Task: estimate the DFT (PBEsol) result for a neutral vacancy on the lead sublattice (VPb) (next to 2 S, 3 Se and 1 Te) in monoclinic ordered PbS0.2Se0.6Te0.2 [No. 8] (30-atom cell, from the pure elements) (remark: doubtful).
Answer: formation energy E_f 1.8 eV

Q: What does SevenNet-l3i5 (machine-learned potential) give for a neutral Ga-on-In antisite (site 1 of 2) in ScIn4GaN6 [P3] (36-atom cell, from the pure elements)?
A: The formation energy E_f is -1.0 eV.

Task: estimate the DFT (PBEsol) result for a neutral Si vacancy (next to 8 Mo and 2 Si) in TaVMo8Si6 [C2] (32-atom cell, from the pure elements).
Answer: formation energy E_f 2.5 eV

Q: What does DFT (r2SCAN) give for a neutral Sn vacancy in Cd2SnGeAs4 [I-42m] (32-atom cell, from the pure elements)?
A: The formation energy E_f is 3.1 eV.